At the r²SCAN+rVV10 level, the reaction O-H* + WCl5 → O-WCl4* + HCl at a full inhibitor layer of bis(dimethylamino)dimethylsilane (bound by SiMe2(NMe2)2 + H* → SiC4H12N* + C2H7N; 2.1 per nm²), less one molecule per cell, on a-SiO2 with an OH site density of 4.1 sites/nm² (slab cell with a surface area of 1.45 nm²) (remark: not checked against measurements; one patch of a glass that a learned potential made; the reference layer relaxed to a lower form; the slab has a lower form) shows a TS energy relative to separated reactants of 0.10 eV, an E_a from the adsorbed state of 1.04 eV, an E_TS(inhibited) − E_TS(uninhibited), each at its best site of 0.64 eV, a final-state energy with products adsorbed, relative to reactants at infinite separation of -0.38 eV and a reaction energy from the separated reactants to the separated products of -0.21 eV. According to rev-vdW-DF2//r²SCAN+rVV10, the reaction Ru(dmpd)2 → C14H21Ru* + H* (by C-H scission; Ru(dmpd)2 = bis(2,4-dimethylpentadienyl)ruthenium) at a full inhibitor layer of (dimethylamino)trimethylsilane (bound by SiMe3(NMe2) → SiC5H14N* + ½ H2; 1.9 per nm²), less one molecule per cell, on Ru(0001) (clean surface) (slab cell with a surface area of 1.57 nm²) (remark: not checked against measurements; the inhibitors move aside, over an unknown barrier) has a TS energy relative to separated reactants of -1.53 eV, an E_a from the adsorbed state of 0.06 eV, an E_TS(inhibited) − E_TS(uninhibited), each at its best site of 1.43 eV and a final-state energy with products adsorbed, relative to reactants at infinite separation of -2.15 eV.